DFT results

[TASK] an O vacancy with added F near the interface of amorphous Al2O3 on amorphous SiO2, 2.6 Å into the amorphous Al2O3 from interface 1 (remark: one site in one model; shallow levels aren't counted; includes a wider rearrangement of the stack): stable charge state at the VBM of amorphous Al₂O₃ = 1 e, q at E_F = E_CBM of amorphous Al₂O₃ = -1 e